{"formula": "InGaZnO₄ in the amorphous phase", "case": "In atom (bonded to 6 O; 3.39 Å from the defect) at interstitial H (charge -1; as H on metal; nearest metals Ga at 1.7 Å, Zn at 1.8 Å, Ga at 2.9 Å, Zn at 2.9 Å and Ga at 3.2 Å)", "xc": "LAK on r2SCAN geometries", "remark": "such values missed their lab check, which had only other elements; a learned potential made the glass; usually not the lowest form at this charge", "C_Q(¹¹⁵In) [MHz]": 147}